Simulation summary

[r²SCAN+SOC] tetragonal TiZrGe (I4/mmm): E_f = -0.81 eV/atom
[AM05] monoclinic NiCoY6Te2 (Pm) (remark: doubtful: it includes the strain energy of another functional's geometry): E_f = -0.68 eV/atom
[GAM] orthorhombic Sn3Ag12Sb (Fmm2) (remark: doubtful: it includes the strain energy of another functional's geometry): E_f = -0.03 eV/atom
[hybrid DFT (HSE06)] orthorhombic Pd2Y7S2 (Imm2) (remark: doubtful: it includes the strain energy of another functional's geometry): E_f = -1.15 eV/atom
[BEEF-vdW] trigonal PtNi3O8 (P-3m1): E_f = -0.61 eV/atom
[TM] MgNiSi (Pnma) (remark: doubtful: it includes the strain energy of another functional's geometry): E_f = -0.46 eV/atom
[DFT-PBEsol] orthorhombic VTaO5 (Pnma): E_f = -2.70 eV/atom
[DFT (r2SCAN)] VRh3Ga2 (P4/mmm): E_f = -0.62 eV/atom
[PET-OMat-S (machine-learned potential)] MgY2Rh3 (P-3m1): E_f = -0.73 eV/atom
[AM05] LaRhAsO (P4/nmm) (remark: doubtful: it includes the strain energy of another functional's geometry): E_f = -1.97 eV/atom
[BEEF-vdW] tetragonal Ag5La4Ca (P4/mmm) (remark: doubtful: it includes the strain energy of another functional's geometry): E_f = -0.28 eV/atom
[DFT-PBEsol] orthorhombic Co3Fe3Mn (Fmm2): E_f = 0.05 eV/atom
[PET-MAD-S 1.6 (machine-learned potential)] rhombohedral ordered Rb2S0.5Se0.5 (R-3m): E_f = -1.25 eV/atom
[DFT (LDA)] rhombohedral ScKS2 (R-3m) (remark: doubtful: it includes the strain energy of another functional's geometry): E_f = -1.98 eV/atom
[DFT (r2SCAN)] tetragonal V2ZrGe2 (P4/mbm): E_f = -0.39 eV/atom
[SevenNet-0 (machine-learned potential)] tetragonal MoTiN (I41md): E_f = -0.96 eV/atom
[DFT (r2SCAN)] CaCu4Sb2 (P42/mnm): E_f = -0.26 eV/atom
[r²SCAN+D3(BJ)] orthorhombic plutonium tribromide (Cmcm): E_f = -2.17 eV/atom [observed: formation enthalpy -187.2 kcal/mol (298 K)]
[hybrid DFT (HSE06)] hexagonal RuLa (P63/mmc) (remark: doubtful: it includes the strain energy of another functional's geometry): E_f = -0.28 eV/atom
[WC] orthorhombic VNbSc2O8 (Amm2) (remark: doubtful: it includes the strain energy of another functional's geometry): E_f = -2.97 eV/atom
[hybrid DFT (HSE06)] Pt6Cu8SnPb (P-1) (remark: doubtful: it includes the strain energy of another functional's geometry): E_f = -0.23 eV/atom
[BEEF-vdW] orthorhombic Pt3Ba2 (Cmce) (remark: doubtful: it includes the strain energy of another functional's geometry): E_f = -0.84 eV/atom
[DFT-PBEsol] hexagonal Al3Pd2Sc3Si (P-62m): E_f = -0.76 eV/atom
[BLYP] trigonal PdBaSbO6 (P312) (remark: doubtful: it includes the strain energy of another functional's geometry): E_f = -1.40 eV/atom